Computed values

r2SCAN on HSE06 geometries predicts that a Zn vacancy in ZnGaInO4 [P2/m] (Ga and Zn ordered in rows, charge +1, spin 1/2, about C1 symmetry, nucleus: Ga with 5 O at 1.86 to 2.07 Å, 2.88 Å from the atom with the most spin) (remark: the state is in doubt; the isotropic part lacks core polarization; in a test radical the isotropic part was over 25% off the all-electron value) has an isotropic ⁶⁹Ga hyperfine coupling a of -40.8 MHz and an axial ⁶⁹Ga hyperfine coupling b (A∥ = a + 2b) of 0.71 MHz.
DD-PBE0 on HSE06 geometries gives an As vacancy in zincblende GaAs [F-43m] (charge +2, spin 1/2, about C3v symmetry, nucleus: Ga with 3 As at 2.40 Å, 4.5 Å from the atom with the most spin) (remark: this charge is never the stable one; the isotropic part lacks core polarization) an isotropic ⁶⁹Ga hyperfine coupling a of 17.4 MHz and an axial ⁶⁹Ga hyperfine coupling b (A∥ = a + 2b) of 15.4 MHz.
HSE06 hybrid DFT predicts that N on the Ga site in α-GaN (charge +1, spin 1/2, about C3v symmetry, nucleus: Ga with 4 N at 1.93 to 1.94 Å, 4.9 Å from the atom with the most spin) (remark: rough, as it's sensitive to the k-mesh; the isotropic part lacks core polarization) has an isotropic ⁶⁹Ga hyperfine coupling a of 6.62 MHz and an axial ⁶⁹Ga hyperfine coupling b (A∥ = a + 2b) of 0.66 MHz.
PBEsol on HSE06 geometries predicts that the vacancy-Ge pair (V(Ga)–Ge(Ga)) in monoclinic Ga2O3 (charge -1, spin 1/2, on the Ga site with 4 O at a mean 1.84 Å and the Ga site with 4 O at a mean 1.84 Å, about Cs symmetry, nucleus: Ga with 6 O at 1.91 to 2.12 Å, 2.01 Å from the atom with the most spin) (remark: this charge is never the stable one; the isotropic part lacks core polarization) has an isotropic ⁶⁹Ga hyperfine coupling a of -72.2 MHz and an axial ⁶⁹Ga hyperfine coupling b (A∥ = a + 2b) of 0.31 MHz.